crystal; space group; system; method; remark; result
(100)-oriented Hf₂Sn surface; I4/mcm; 13.6 Å thick film; DFT (LDA); doubtful; density of states within about 0.2 eV of the Fermi level 0.637 states/eV per atom
Rh₈Pt; I4/mmm; -; HSE12s; -; density of states within about 0.2 eV of the Fermi level 0.923 states/eV per atom
LaNiCuSi₂; P4/nmm; -; DFT (LDA); -; density of states within about 0.2 eV of the Fermi level 0.383 states/eV per atom
Hf2Al; I4/mcm; (100) surface, 10.1 Å film; DFT (r2SCAN); -; density of states within about 0.2 eV of the Fermi level 0.761 states/eV per atom
(110)-oriented Sc₂ZnGa surface; Fm3̄m; 7.0 Å thick film; DFT-PBEsol; -; density of states within about 0.2 eV of the Fermi level 0.911 states/eV per atom
(101̄0)-oriented MgZr₆Bi₂ surface; P6̄2m; 6.7 Å thick film; r²SCAN+SOC; -; density of states within about 0.2 eV of the Fermi level 1.323 states/eV per atom
(100)-oriented LaCoIrGe₂ surface; I4̄m2; 4.1 Å thick film; DFT-PBEsol; -; density of states within about 0.2 eV of the Fermi level 0.779 states/eV per atom
(110)-oriented Ti₃Ru₂ surface; P4/mmm; 8.6 Å thick film; vdW-DF2; -; density of states within about 0.2 eV of the Fermi level 0.843 states/eV per atom
(001)-oriented ScPtIn₂ surface; Cmcm; 3.8 Å thick film; hybrid DFT (HSE06); -; density of states within about 0.2 eV of the Fermi level 1.085 states/eV per atom
Ti₂FeCoSb₂; R3m; -; DFT-PBEsol; -; "density of states within about 0.2 eV of the Fermi level 1.048 states/eV per atom; spin polarisation near the Fermi level -45.99 %; shear modulus (Hill average) 60.15 GPa; Young's modulus (Hill average) 159.1 GPa; elastic constant C11 224.3 GPa; elastic constant C12 107.7 GPa"
Ta8Ru; I4/mmm; -; DFT (r2SCAN); -; density of states within about 0.2 eV of the Fermi level 0.914 states/eV per atom
(110)-oriented Hf₃TaFe₄ surface; P4/mmm; 8.7 Å thick film; DFT (r2SCAN); -; "density of states within about 0.2 eV of the Fermi level 0.663 states/eV per atom; spin polarisation near the Fermi level -22.40 %; largest spin moment on one atom 2.321 μB"
VTaC2; -; (100) film, about 13 Å thick; DFT-PBEsol; -; density of states within about 0.2 eV of the Fermi level 0.433 states/eV per atom
(110)-oriented BaAg₃Sb₂ surface; C2/m; 8.8 Å thick film; DFT-PBEsol; -; density of states within about 0.2 eV of the Fermi level 0.234 states/eV per atom
Hf₅Ru₄In; P4/mmm; -; hybrid DFT (HSE06); -; density of states within about 0.2 eV of the Fermi level 0.327 states/eV per atom
(100)-oriented Sr₂Pd₂Ga surface; Fdd2; 10.1 Å thick film; hybrid DFT (HSE06); -; density of states within about 0.2 eV of the Fermi level 0.561 states/eV per atom
(101̄0)-oriented WMoC surface; P3̄m1; 10.5 Å thick film; DFT (r2SCAN); -; density of states within about 0.2 eV of the Fermi level 0.597 states/eV per atom
BaInTeO6; P312; (11-20) surface, 10.9 Å film; DFT (r2SCAN); -; density of states within about 0.2 eV of the Fermi level 1.159 states/eV per atom
ZrAgAl; Cmcm; (110) surface, 9.1 Å film; DFT (r2SCAN); -; density of states within about 0.2 eV of the Fermi level 0.717 states/eV per atom
(101)-oriented CuSn₄ surface; P4/nbm; 8.6 Å thick film; r²SCAN+SOC; doubtful; density of states within about 0.2 eV of the Fermi level 0.352 states/eV per atom
(100)-oriented Au₂SnBi surface; Pmmn; 4.4 Å thick film; DFT (r2SCAN); -; density of states within about 0.2 eV of the Fermi level 0.406 states/eV per atom
(112̄0)-oriented NiAgCu₄Al₂ surface; R3m; 10.3 Å thick film; DFT (r2SCAN); doubtful; density of states within about 0.2 eV of the Fermi level 0.385 states/eV per atom
(010)-oriented ScCoP surface; Pnma; 9.3 Å thick film; DFT (r2SCAN); -; density of states within about 0.2 eV of the Fermi level 0.644 states/eV per atom
CaRh2GeP; I4mm; (100) surface, 10.1 Å film; DFT (r2SCAN); -; density of states within about 0.2 eV of the Fermi level 0.499 states/eV per atom
Nb₂Pd; Fmmm; -; DFT (r2SCAN); -; "density of states within about 0.2 eV of the Fermi level 0.686 states/eV per atom; mean Fermi velocity 5.263 10⁵ m/s"
(101̄0)-oriented Ca₃PdIn₃Sn₂ surface; P6̄2m; 6.5 Å thick film; hybrid DFT (HSE06); -; density of states within about 0.2 eV of the Fermi level 0.640 states/eV per atom
Y₂C (diyttrium carbide); P3̄m1; (112̄0) facet, 7.1 Å thick film; DFT-PBEsol; -; density of states within about 0.2 eV of the Fermi level 0.603 states/eV per atom
(110)-oriented NiCuZnAl surface; F4̄3m; 4.1 Å thick film; vdW-DF3-opt1; -; density of states within about 0.2 eV of the Fermi level 0.585 states/eV per atom
RuPt₄Pd; P4/mmm; -; MS-B86bl; -; density of states within about 0.2 eV of the Fermi level 1.358 states/eV per atom
CaMn2Bi2; P21/m; (010) surface, 6.1 Å film; DFT (r2SCAN); not the ground state; "density of states within about 0.2 eV of the Fermi level 0.556 states/eV per atom; spin polarisation near the Fermi level 3.86 %; largest spin moment on one atom 4.014 μB"
(112̄0)-oriented NiAgCu₄ surface; P3̄m1; 7.8 Å thick film; hybrid DFT (HSE06); -; "density of states within about 0.2 eV of the Fermi level 0.292 states/eV per atom; spin polarisation near the Fermi level -3.04 %; largest spin moment on one atom 0.949 μB"
Mg4ZnSn3; P4/mmm; (110) surface, 11.3 Å film; r²SCAN+D3(BJ)-ATM; -; density of states within about 0.2 eV of the Fermi level 0.405 states/eV per atom